Computed values

HSE predicts that an Ir vacancy in iridium disulphide in #62 (Wyckoff position 4c at (0.3, 0.25, 0.06)) (remark: further charges may be stable) has a transition level above valence band (-1/-2) of 0.95 eV and a transition level below conduction band (-1/-2) of 0.18 eV.

r²SCAN+rVV10 with HSE06 band edges predicts that Mn at the In position in Ag2 In2 S1 Te3 in #5 has a transition level above valence band (0/-1) of 0.18 eV and a transition level below conduction band (0/-1) of 0.88 eV.

PBE0 gives F at the O position next to an O vacancy in bromellite (beryllium monoxide) (remark: F_O–v_O(-2) has rearranged away from the named sites) a transition level above valence band (-1/-2) of 8.73 eV.

HSE gives Cl at the C position next to the O interstitial in 4H-carborundum a transition level above valence band (+3/+1) of 0.55 eV, a transition level below conduction band (+3/+1) of 2.59 eV, a transition level above valence band (+1/0) of 2.65 eV, a transition level below conduction band (+1/0) of 0.49 eV, a transition level above valence band (0/-1) of 3.05 eV and a transition level below conduction band (0/-1) of 0.09 eV.

HSE predicts that N at the O position in ilmenite TiSnO$_3$ has a transition level above valence band (0/-1) of 0.01 eV and a transition level below conduction band (0/-1) of 1.88 eV.

DD-RSH-CAM gives Cl at the O position in indium(III) formate in #173 (Wyckoff position 6c at (0.02, 0.58, 0.76)) (remark: further charges may be stable) a transition level above valence band (+1/-1) of 5.90 eV and a transition level below conduction band (+1/-1) of 4.04 eV.

HSE gives Sc on Mg's site in MgCN2 in R-3m (remark: further charges may be stable) a transition level above valence band (+1/-1) of 3.84 eV, a transition level below conduction band (+1/-1) of 1.24 eV, a transition level above valence band (-1/-2) of 4.62 eV and a transition level below conduction band (-1/-2) of 0.46 eV.

r²SCAN+rVV10 with HSE06 band edges predicts that Se on Hg's site in Mg3HgSe4 in Pmn21 has a transition level above valence band (+2/+1) of 0.37 eV, a transition level below conduction band (+2/+1) of 2.20 eV, a transition level above valence band (+1/0) of 0.75 eV, a transition level below conduction band (+1/0) of 1.82 eV, a transition level above valence band (0/-2) of 1.90 eV and a transition level below conduction band (0/-2) of 0.67 eV.

r²SCAN with HSE06 band edges gives N at the O position in Ga1 La1 O1 S2 in #57 (remark: further charges may be stable) a transition level above valence band (0/-1) of 0.49 eV and a transition level below conduction band (0/-1) of 2.55 eV.

DD-RSH-CAM predicts that As on Hf's site in HfAs2O7 in P21/c has a transition level above valence band (+1/-1) of 5.35 eV and a transition level below conduction band (+1/-1) of 3.52 eV.

r²SCAN with HSE06 band edges gives Mg at the Al position in Al1 O6 Te1 Y1 in #163 (remark: further charges may be stable) a transition level above valence band (0/-1) of 1.39 eV and a transition level below conduction band (0/-1) of 4.25 eV.

r²SCAN with HSE06 band edges gives F at the O position in Ba1 Ga1 Nd1 O4 in #19 (4a site at (0.24, 0.45, 0.3)) (remark: further charges may be stable; 4f levels left out) a transition level above valence band (+1/-1) of 4.20 eV and a transition level below conduction band (+1/-1) of 1.28 eV.

r²SCAN with HSE06 band edges gives a Ge vacancy in magnesium orthogermanate in #62 (remark: further charges may be stable) a transition level above valence band (-2/-3) of 3.62 eV, a transition level below conduction band (-2/-3) of 1.86 eV, a transition level above valence band (-3/-4) of 4.40 eV and a transition level below conduction band (-3/-4) of 1.07 eV.

HSE gives interstitial Sr in SrV2O6 in C2/m (remark: further charges may be stable; The perfect crystal gains by a distortion that a defect or a carrier set off in another calculation, so it is probably unstable at 0 K, and these numbers are for the undistorted form) a transition level above valence band (+2/+1) of 2.76 eV and a transition level below conduction band (+2/+1) of 1.24 eV.

r²SCAN with HSE06 band edges gives Mn at the Ti position in thulium dititanate in #227 (remark: further charges may be stable; Its formation energy is below zero at every Fermi level, so either the crystal takes up this defect in bulk, or a competing phase that would limit it isn't listed; 4f levels left out) a transition level above valence band (+3/0) of 0.64 eV, a transition level below conduction band (+3/0) of 3.77 eV, a transition level above valence band (0/-1) of 3.04 eV, a transition level below conduction band (0/-1) of 1.37 eV, a transition level above valence band (-1/-2) of 3.28 eV and a transition level below conduction band (-1/-2) of 1.13 eV.

DD-RSH-CAM predicts that Se vacancy in Cu6TaNbSe8 in F-43m (site 16e at 0.62 0.62 0.62) has a transition level above valence band (+1/0) of 1.05 eV, a transition level below conduction band (+1/0) of 1.68 eV, a transition level above valence band (0/-1) of 2.61 eV and a transition level below conduction band (0/-1) of 0.13 eV.

r²SCAN+rVV10 with HSE06 band edges predicts that a Te vacancy in sulvanite-type Cu$_3$NbTe$_4$ has a transition level above valence band (+1/0) of 0.71 eV, a transition level below conduction band (+1/0) of 0.81 eV, a transition level above valence band (0/-1) of 1.36 eV and a transition level below conduction band (0/-1) of 0.16 eV.

DD-RSH-CAM gives B on Si's site in hexagonal diamond Si in P63/mmc a transition level above valence band (0/-1) of 0.04 eV and a transition level below conduction band (0/-1) of 0.87 eV. Measurements on Si (Fd-3m) find a defect level above the valence band of 0.045 eV (for B, shallow acceptor). Measurements on Si (phase not stated) find a defect level above the valence band of 0.046 eV (for B, 4.2 K, acceptor, optical ionisation energy, about 1e16 dopants per cm3, infrared absorption).

DD-RSH-CAM predicts that O vacancy in Nb2O2(SO4)3 in Pna21 (site 4a at 0.12 0.65 0.23) has a transition level above valence band (+2/+1) of 3.10 eV, a transition level below conduction band (+2/+1) of 3.99 eV, a transition level above valence band (+1/0) of 4.56 eV and a transition level below conduction band (+1/0) of 2.52 eV.

HSE predicts that Cd on Ga's site in AgCd2GaS4 in Pmn21 has a transition level above valence band (0/-1) of 0.39 eV and a transition level below conduction band (0/-1) of 1.83 eV.

r²SCAN+rVV10 with HSE06 band edges predicts that the H interstitial in molybdenum sulfoselenide in #164 (remark: further charges may be stable) has a transition level above valence band (+1/-1) of 1.11 eV and a transition level below conduction band (+1/-1) of 0.16 eV.

HSE gives Co at the Cd position in Ag2 Cd1 Si1 Te4 in #121 a transition level above valence band (0/-1) of 1.03 eV and a transition level below conduction band (0/-1) of 0.08 eV.

HSE gives F on O's site in T-YTaO4 in I41/a a transition level above valence band (+1/0) of 4.86 eV and a transition level below conduction band (+1/0) of 1.20 eV.

HSE gives interstitial H in Bi2CuSbO6 in P21/c a transition level above valence band (+1/-1) of 2.14 eV and a transition level below conduction band (+1/-1) of 0.74 eV.